Simulation summary

We ran HSE06 ΔSCF on r2SCAN+rVV10 geometries on an N atom (in C2H6N; bonded to 2 C, and to Ge of the surface) of the adsorbed product of the step Sn(NMe2)4 → Sn(NMe2)3* + NMe2* on clean Ge(100)-p(2×2) surface with asymmetric dimers (coverage 0.78 per nm²) (remark: not checked against measurements; the product may have lower forms) and found that its N 1s CLS w.r.t. N coordinated to 2 C and 1 Sn in a free Sn(NMe2)4 molecule is -0.81 eV. We ran RPBE ΔSCF on r2SCAN+rVV10 geometries on an N atom (bonded to C and W, and to Cu of the surface) of intact adsorbed W(NtBu)2(NMe2)2 on adsorbate-free Cu(111) (coverage 0.67 per nm²) (remark: not checked against measurements) and found that its core-level N 1s binding-energy shift (relative to N bonded to C and W in gaseous W(NtBu)2(NMe2)2, after adding the adsorbate-free surface's work function) is 0.23 eV. When an N atom (bonded to 2 C and Si, and to Al of the surface; N-C 1.50 Å, N-Si 1.82 Å, N-surface Al 2.10 Å) of intact adsorbed SiMe2(NMe2)2 on amorphous Al2O3 with 7.2 F per nm² (coverage 0.90 per nm²) is calculated with r2SCAN ΔSCF on r2SCAN+rVV10 geometries (remark: not checked against measurements; one small patch, and a learned potential made the glass; the surface is metastable, as it has a lower form), the N 1s core-electron binding energy shift (ΔCEBE) from N with 2 C and one Si as bonded neighbors in an isolated Me2Si(NMe2)2 molecule is 2.94 eV, the initial-state contribution to the N 1s core-level shift relative to N bonded to 2 C and Si in gas-phase SiMe2(NMe2)2 is 3.94 eV and the final-state contribution to the N 1s binding-energy shift relative to N bonded to 2 C and Si in gas-phase SiMe2(NMe2)2 is -1.00 eV. We ran r2SCAN ΔSCF on r2SCAN+rVV10 geometries on an N atom (in C4H13N2OSn; bonded to 2 C and Sn, and to In of the surface) of the adsorbed product of the step O-Sn(NMe2)3* + H2O → O-Sn(NMe2)2(OH)* + HNMe2 (earlier: Sn(NMe2)4 binds at O-H and loses NMe2 as HNMe2) on hydroxylated (111)-oriented slab of bixbyite In2O3 with 3.4 bridged OH groups per nm² (coverage 0.56 per nm²) (remark: not checked against measurements; the product may have lower forms) and found that its N 1s CLS w.r.t. N coordinated to 2 C and 1 Sn in a free Sn(NMe2)4 molecule is -0.80 eV, its N 1s BE shift (initial-state only, vs. N bound to 2 C and Sn in TDMASn gas) is 0.42 eV and its relaxation contribution to the N 1s BE shift relative to N bonded to 2 C and Sn in the free Sn(NMe2)4 molecule is -1.22 eV. When a tantalum atom occupying a silicon lattice site (Ta_Si) in beta-Si3N4 (P63/m) (charge -1, atom: N with 2 Si at 1.68 to 1.70 Å and 1 Ta at 1.99 Å, 2.0 Å from the defect) is calculated with HSE06 ΔSCF on r2SCAN geometries (remark: such values missed their lab check; the ground state's spin is unsure), the N 1s BE shift referenced to the same crystallographic site in the pristine host is -1.12 eV and the N 1s core-level shift with respect to the site-averaged pristine bulk value is -1.42 eV. When an N atom (bonded to 2 C and Hf, and to Zn of the surface) of intact adsorbed HfCp(NMe2)3 on bare a-InGaZnO4 (coverage 0.86 per nm²) is calculated with PBEsol ΔSCF on r2SCAN+rVV10 geometries (remark: not checked against measurements; one small patch, and a learned potential made the glass), the N 1s CLS referenced to N bonded to 2 C and Hf in free CpHf(NMe2)3, average of 3 like atoms is 1.31 eV. We ran HSE06 ΔSCF on r2SCAN+rVV10 geometries on an N atom (bonded to 3 C; one of 2 alike) of intact adsorbed 1,3-dimethylimidazol-2-ylidene on (-111)-oriented monoclinic ZrO2 after surface hydroxylation (4.5 × 10¹⁴ OH/cm² in bridging sites) (coverage 0.75 per nm²) (remark: not checked against measurements; a bond of the surface opens) and found that its N 1s XPS shift relative to N bonded to 3 C in IMe vapor is 0.01 eV.